SnZrBr6 (C2/m) by rVV10 → E_form -1.44 eV/atom
PtSSe (#164) by rev-vdW-DF2 → DOS within ~0.4 eV of EF 0.232 states/eV per atom
FeGe2 (#140), point defect Cr(Fe), on 1 of 8 sublattice sites by HSE03 → DOS within ~0.4 eV of EF 0.318 states/eV per atom, degree of spin polarisation around EF 5.87 %, largest atomic spin magnetic moment 3.191 μB
(110) Mo2NbW surface (#216), film 6.7 angstroms in thickness by HISS → DOS within ~0.2 eV of EF 0.812 states/eV per atom
AlMg4Rh8Si3 (#221) by GGA-PBEsol → polycrystalline P-wave velocity 6.329 km s⁻¹, polycrystalline transverse sound velocity 3.486 km s⁻¹, Debye temperature from elastic constants 489.2 K
Zr2Ta3Ir (P63/mmc), (10-10) surface, 4.8 Å film by r2SCAN+SOC → surface energy 2.52 J m-2
Ca5Sb3 (P63/mcm), Bi substituting for Sb, 1 in 12 by r²SCAN → a-axis length 9.067 Å, lattice parameter c 6.999 Å, doped-site bond distance d_avg, averaged over the 11 nearest neighbours 3.489 Å, relative change in volume per atom 0.456 %
Co3CuNbTa (#38), point defect Mo(Ta), on 1 of 6 sublattice sites by r²SCAN → a-axis length 7.778 Å, b lattice parameter 4.726 Å, lattice parameter c 8.227 Å, doped-site bond distance d_avg, averaged over the 16 nearest neighbours 2.790 Å, relative change in volume per atom -0.280 %
Ca5LaN4 (#12) by GGA-PBEsol (remark: without LO-TO splitting) → ω_max(Γ) 464 cm-1
ordered SnS1.5Se0.5 (#8), point defect As(S) (site 3 of 3), 5.56% As-doped by r2SCAN+D3(BJ) → a-axis length 13.52 Å, b lattice parameter 3.729 Å, lattice parameter c 6.442 Å, doped-site bond distance d_avg, averaged over the 3 nearest neighbours 2.674 Å, relative change in volume per atom -0.574 %
BaNiRuGe2 (I-4m2), Mn substituting for Ru, 1 in 5 by r²SCAN → substitution energy 1.36 eV
AsFO (#14), point defect Mg(As), on 1 of 8 sublattice sites by HSE06+D3 → calculated widest band gap in the vicinity of the Fermi level 2.734 eV, calculated E_gap (HOMO-LUMO) 2.174 eV, total spin moment per cell 1 μB, largest atomic spin magnetic moment 0.277 μB